First-principles data

We ran PET-OMAD-S (machine-learned potential) on CaSr2SbBr2Cl in #123 (remark: doubtful: the cell and its end members may not have kept one structure) and found that its E_mix (ref. Sr2CaSbBr3 and Sr2CaSbCl3, both P4/mmm) is 1.482 meV/atom.